{"formula": "NaCsClI", "sg": "R3m", "xc": "PET-OMAD-S (machine-learned potential)", "shear modulus (Hill average) [GPa]": 4.71, "Young's modulus (Hill average) [GPa]": 12.72, "elastic constant C11 [GPa]": 16.48, "elastic constant C12 [GPa]": 11.47, "elastic constant C13 [GPa]": 12.40, "elastic constant C33 [GPa]": 24.57}